Computed values

[GGA-PBE] MgHg2SeTe2 [P3m1], at the lattice parameters of MgCd2SeTe2: C44 = 11.19 GPa, polycrystalline Poisson's ratio ν (Hill average) = 0.357, polycrystalline longitudinal elastic wave velocity vl = 2.968 km/s, aggregate shear-wave velocity VS = 1.400 km/s, Debye temperature (elastic) = 145.8 K
[Stillinger-Weber (force field)] ordered Zn0.5Hg0.5S [P3m1]: C44 = 22.90 GPa, polycrystalline Poisson's ratio ν (Hill average) = 0.354, polycrystalline longitudinal elastic wave velocity vl = 4.498 km/s, aggregate shear-wave velocity VS = 2.139 km/s, Debye temperature (elastic) = 254.4 K
[PET-OMAD-S (machine-learned potential)] In2Ga3AlN6 [P3m1]: C44 = 63.95 GPa, polycrystalline Poisson's ratio ν (Hill average) = 0.294, empirical Vickers hardness estimate = 11.55 GPa, polycrystalline longitudinal elastic wave velocity vl = 6.580 km/s, aggregate shear-wave velocity VS = 3.555 km/s, Debye temperature (elastic) = 508.1 K
[GGA-PBEsol] rock-salt VC [Fm-3m]: C44 = 195.3 GPa, polycrystalline Poisson's ratio ν (Hill average) = 0.218, polycrystalline longitudinal elastic wave velocity vl = 10.26 km/s, aggregate shear-wave velocity VS = 6.164 km/s, Debye temperature (elastic) = 982.8 K [measured: Poisson's ratio 0.22 (298 K)]
[MACE-MPA-0 (machine-learned potential)] InPbSe2 [P4/mmm]: C44 = 12.02 GPa, polycrystalline Poisson's ratio ν (Hill average) = 0.327, polycrystalline longitudinal elastic wave velocity vl = 3.160 km/s, aggregate shear-wave velocity VS = 1.602 km/s, Debye temperature (elastic) = 175.7 K
[GGA-PBEsol] VMn [Pm-3m]: C44 = 93.87 GPa, polycrystalline Poisson's ratio ν (Hill average) = 0.292, polycrystalline longitudinal elastic wave velocity vl = 7.525 km/s, aggregate shear-wave velocity VS = 4.075 km/s, Debye temperature (elastic) = 601.3 K
[GGA-PBEsol] CdZn2SeTe2 [P3m1]: C44 = 17.06 GPa, polycrystalline Poisson's ratio ν (Hill average) = 0.324, polycrystalline longitudinal elastic wave velocity vl = 3.643 km/s, aggregate shear-wave velocity VS = 1.861 km/s, Debye temperature (elastic) = 204.3 K
[r2SCAN+D3(BJ)] ordered ZnTe0.25Se0.75 [P-43m]: C44 = 40.50 GPa, polycrystalline Poisson's ratio ν (Hill average) = 0.299, polycrystalline longitudinal elastic wave velocity vl = 4.322 km/s, aggregate shear-wave velocity VS = 2.313 km/s, Debye temperature (elastic) = 268.2 K
[PBE+D3(BJ)] BaAgAs [P63/mmc]: C44 = 30.42 GPa, polycrystalline Poisson's ratio ν (Hill average) = 0.227, polycrystalline longitudinal elastic wave velocity vl = 3.806 km/s, aggregate shear-wave velocity VS = 2.263 km/s, Debye temperature (elastic) = 247.0 K
[PET-OMat-S (machine-learned potential)] Ni6GaSi2 [P-62m]: C44 = 91.85 GPa, polycrystalline Poisson's ratio ν (Hill average) = 0.323, polycrystalline longitudinal elastic wave velocity vl = 6.059 km/s, aggregate shear-wave velocity VS = 3.099 km/s, Debye temperature (elastic) = 460.6 K
[SevenNet-l3i5+D3(BJ) (machine-learned potential)] Sr3Al3Si2TaO14 [P321], at the lattice parameters of Sr3Ga3Si2TaO14: C44 = 54.15 GPa, polycrystalline Poisson's ratio ν (Hill average) = 0.263, polycrystalline longitudinal elastic wave velocity vl = 5.961 km/s, aggregate shear-wave velocity VS = 3.382 km/s, Debye temperature (elastic) = 472.1 K
[PET-OMAD-S (machine-learned potential)] Ta2NbN3 [P-6m2]: C44 = 184.6 GPa